Compound & Method & Remark & Result \\
\hline
pseudomorphic Rh film on Ru(0001) & RPBE & the same calculation in r2SCAN+rVV10 missed its lab check on wetting & energy per atom to add monolayer 1 from the unstrained bulk metal (negative if it wets) -0.30 eV; energy per atom to add monolayer 2 from the unstrained bulk metal 0.05 eV; energy per atom to add monolayer 3 from the unstrained bulk metal 0.04 eV; change in surface energy from the first monolayer, against the bulk metal -0.75 J/m²; binding energy per atom of the first monolayer against free atoms (positive if bound) 5.29 eV; energy per atom to bury the first monolayer under the substrate's top layer 0.44 eV \\
pseudomorphic Ag film on Pd(111) & RPBE & the same calculation in r2SCAN+rVV10 missed its lab check on wetting; the program warned about an electronic state; the slab's magnetism may be an artefact & energy per atom to add monolayer 1 from the unstrained bulk metal (negative if it wets) -0.24 eV; energy per atom to add monolayer 2 from the unstrained bulk metal 0.03 eV; energy per atom to add monolayer 3 from the unstrained bulk metal 0.08 eV; change in surface energy from the first monolayer, against the bulk metal -0.56 J/m²; binding energy per atom of the first monolayer against free atoms (positive if bound) 2.26 eV; energy per atom to bury the first monolayer under the substrate's top layer 0.11 eV \\
pseudomorphic Pt film on Ta(110) & RPBE & the same calculation in r2SCAN+rVV10 missed its lab check on wetting & energy per atom to add monolayer 1 from the unstrained bulk metal (negative if it wets) -1.35 eV; energy per atom to add monolayer 2 from the unstrained bulk metal 0.35 eV; energy per atom to add monolayer 3 from the unstrained bulk metal 0.21 eV; change in surface energy from the first monolayer, against the bulk metal -2.74 J/m²; binding energy per atom of the first monolayer against free atoms (positive if bound) 6.18 eV; energy per atom to bury the first monolayer under the substrate's top layer 0.75 eV \\
pseudomorphic Ta on Ti(0001) & r2SCAN+rVV10 & this method missed its lab check on wetting; the slab's magnetism may be an artefact & energy per atom to add monolayer 1 from the unstrained bulk metal (negative if it wets) 0.50 eV; energy per atom to add monolayer 2 from the unstrained bulk metal 0.07 eV; energy per atom to add monolayer 3 from the unstrained bulk metal 0.11 eV; change in surface energy from the first monolayer, against the bulk metal 1.08 J/m²; binding energy per atom of the first monolayer against free atoms (positive if bound) 7.80 eV; energy per atom to bury the first monolayer under the substrate's top layer -0.29 eV \\
pseudomorphic Ir film on Co(0001) & RPBE & the same calculation in r2SCAN+rVV10 missed its lab check on wetting & energy per atom to add monolayer 1 from the unstrained bulk metal (negative if it wets) 0.27 eV; energy per atom to add monolayer 2 from the unstrained bulk metal 0.81 eV; energy per atom to add monolayer 3 from the unstrained bulk metal 0.67 eV; change in surface energy from the first monolayer, against the bulk metal 0.79 J/m²; binding energy per atom of the first monolayer against free atoms (positive if bound) 6.26 eV; energy per atom to bury the first monolayer under the substrate's top layer 0.35 eV \\
pseudomorphic Mg on clean Ti-terminated TiN(111) & r2SCAN+rVV10 & this method missed its lab check on wetting; the slab's magnetism may be an artefact & energy per atom to add monolayer 1 from the unstrained bulk metal (negative if it wets) -0.62 eV; energy per atom to add monolayer 2 from the unstrained bulk metal -0.05 eV; energy per atom to add monolayer 3 from the unstrained bulk metal 0.01 eV; change in surface energy from the first monolayer, against the bulk metal -1.30 J/m²; binding energy per atom of the first monolayer against free atoms (positive if bound) 2.44 eV \\
pseudomorphic W film on Al(100) & rev-vdW-DF2 & the same calculation in r2SCAN+rVV10 missed its lab check on wetting & energy per atom to add monolayer 1 from the unstrained bulk metal (negative if it wets) 1.58 eV; energy per atom to add monolayer 2 from the unstrained bulk metal 0.56 eV; energy per atom to add monolayer 3 from the unstrained bulk metal 0.46 eV; change in surface energy from the first monolayer, against the bulk metal 3.09 J/m²; binding energy per atom of the first monolayer against free atoms (positive if bound) 7.16 eV; energy per atom to bury the first monolayer under the substrate's top layer -1.03 eV \\
pseudomorphic Al on Ir(111) & RPBE & the same calculation in r2SCAN+rVV10 missed its lab check on wetting & energy per atom to add monolayer 1 from the unstrained bulk metal (negative if it wets) -0.88 eV; energy per atom to add monolayer 2 from the unstrained bulk metal -0.20 eV; energy per atom to add monolayer 3 from the unstrained bulk metal 0.11 eV; change in surface energy from the first monolayer, against the bulk metal -2.15 J/m²; binding energy per atom of the first monolayer against free atoms (positive if bound) 4.04 eV; energy per atom to bury the first monolayer under the substrate's top layer -0.78 eV \\
pseudomorphic Au film on Ir(111) & DFT (PBEsol) & the same calculation in r2SCAN+rVV10 missed its lab check on wetting & energy per atom to add monolayer 1 from the unstrained bulk metal (negative if it wets) -0.30 eV; energy per atom to add monolayer 2 from the unstrained bulk metal 0.03 eV; energy per atom to add monolayer 3 from the unstrained bulk metal 0.10 eV; change in surface energy from the first monolayer, against the bulk metal -0.75 J/m²; binding energy per atom of the first monolayer against free atoms (positive if bound) 4.03 eV; energy per atom to bury the first monolayer under the substrate's top layer 1.11 eV \\
pseudomorphic Co film on Mo(110) & rev-vdW-DF2 & the same calculation in r2SCAN+rVV10 missed its lab check on wetting & energy per atom to add monolayer 1 from the unstrained bulk metal (negative if it wets) 0.08 eV; energy per atom to add monolayer 2 from the unstrained bulk metal 0.30 eV; energy per atom to add monolayer 3 from the unstrained bulk metal 0.34 eV; change in surface energy from the first monolayer, against the bulk metal 0.17 J/m²; binding energy per atom of the first monolayer against free atoms (positive if bound) 5.09 eV \\
pseudomorphic Al film on Pd(100) & rev-vdW-DF2 & the same calculation in r2SCAN+rVV10 missed its lab check on wetting & energy per atom to add monolayer 1 from the unstrained bulk metal (negative if it wets) -1.26 eV; energy per atom to add monolayer 2 from the unstrained bulk metal -0.24 eV; energy per atom to add monolayer 3 from the unstrained bulk metal -0.01 eV; change in surface energy from the first monolayer, against the bulk metal -2.63 J/m²; binding energy per atom of the first monolayer against free atoms (positive if bound) 4.60 eV; energy per atom to bury the first monolayer under the substrate's top layer -1.18 eV \\
pseudomorphic Rh film on Ta(110) & rev-vdW-DF2 & the same calculation in r2SCAN+rVV10 missed its lab check on wetting & energy per atom to add monolayer 1 from the unstrained bulk metal (negative if it wets) -0.75 eV; energy per atom to add monolayer 2 from the unstrained bulk metal 0.74 eV; energy per atom to add monolayer 3 from the unstrained bulk metal 0.22 eV; change in surface energy from the first monolayer, against the bulk metal -1.56 J/m²; binding energy per atom of the first monolayer against free atoms (positive if bound) 6.86 eV; energy per atom to bury the first monolayer under the substrate's top layer 0.34 eV \\
pseudomorphic Ag on clean Ti-terminated TiN(111) & DFT (PBEsol) & the same calculation in r2SCAN+rVV10 missed its lab check on wetting; the slab's magnetism may be an artefact & energy per atom to add monolayer 1 from the unstrained bulk metal (negative if it wets) -0.59 eV; energy per atom to add monolayer 2 from the unstrained bulk metal -0.01 eV; energy per atom to add monolayer 3 from the unstrained bulk metal 0.07 eV; change in surface energy from the first monolayer, against the bulk metal -1.21 J/m²; binding energy per atom of the first monolayer against free atoms (positive if bound) 3.67 eV \\
pseudomorphic Rh on Pd(100) & DFT (PBEsol) & the same calculation in r2SCAN+rVV10 missed its lab check on wetting & energy per atom to add monolayer 1 from the unstrained bulk metal (negative if it wets) 0.60 eV; energy per atom to add monolayer 2 from the unstrained bulk metal -0.09 eV; energy per atom to add monolayer 3 from the unstrained bulk metal -0.01 eV; change in surface energy from the first monolayer, against the bulk metal 1.28 J/m²; binding energy per atom of the first monolayer against free atoms (positive if bound) 6.07 eV; energy per atom to bury the first monolayer under the substrate's top layer -0.41 eV \\
pseudomorphic Pt on Ir(110) & DFT (PBEsol) & the same calculation in r2SCAN+rVV10 missed its lab check on wetting & energy per atom to add monolayer 1 from the unstrained bulk metal (negative if it wets) -0.55 eV; energy per atom to add monolayer 2 from the unstrained bulk metal -0.11 eV; energy per atom to add monolayer 3 from the unstrained bulk metal 0.10 eV; change in surface energy from the first monolayer, against the bulk metal -0.85 J/m²; energy per atom to bury the first monolayer under the substrate's top layer 0.77 eV \\